Calculated properties

Formula & Method & Valence band step from the substrate to the film [eV] & Conduction band step from the substrate to the film [eV] \\
\hline
orthorhombic Sc$_{2}$S$_{3}$ (001) grown on cubic Si (100), fit 3 & r2SCAN+rVV10 with HSE06 band edges & -1.63 & -0.809 \\
tetragonal AgInS$_{2}$ (101) grown on rhombohedral Al$_{2}$O$_{3}$ (01-12) & r2SCAN+rVV10 with HSE06 band edges & 2.69 & -4.05 \\
hexagonal BeO (10-10) grown on cubic InAs (110), fit 2 & r2SCAN+rVV10 with HSE06 band edges & -3.64 & 5.66 \\
orthorhombic AlGaN$_{2}$ (100) [wurtzite (11-20)] grown on rhombohedral ZnPtF$_{6}$ (01-12) & r2SCAN+rVV10 with HSE06 band edges & 1.05 & 1.17 \\